compound  case  functional  remark  result
tetragonal P42/nmc Hf0.5Zr0.5O2 with Sr substituting 3.12% of the cation sites and charge-compensating vacancies on 1.56% of the O sites  εxx = εyy = +2% referred to the polar phase's (111) plane, this phase's own lowest-energy orientation, one SQS realization, Zr16Hf15SrO63  r²SCAN+rVV10  the tetragonal cell is distorted, and is tetragonal only on average  mean Bader charge of Sr 1.60 e; mean Bader charge of Hf 2.73 e; mean Bader charge of Zr 2.69 e; mean Bader charge of O -1.36 e
polar orthorhombic (Pca21) Hf0.5Zr0.5O2 with Sr on 9.38% of the cation sites and compensating vacancies on 4.69% of the O sites  unstressed, disorder represented by a single Zr15Hf14Sr3O61 quasirandom cell  r²SCAN+rVV10  -  mean Bader charge of Sr 1.60 e; mean Bader charge of Hf 2.71 e; mean Bader charge of Zr 2.68 e; mean Bader charge of O -1.36 e
antipolar orthorhombic (Pbca) ZrO2 doped with 3.12 cat.% Sr, charge-compensated by oxygen vacancies on 1.56% of the O sites  εxx = εyy = -2% referred to the polar phase's (001) plane, this phase's own lowest-energy orientation, one SQS realization, Zr31SrO63  r²SCAN+rVV10  -  mean Bader charge of Sr 1.60 e; mean Bader charge of Zr 2.68 e; mean Bader charge of O -1.35 e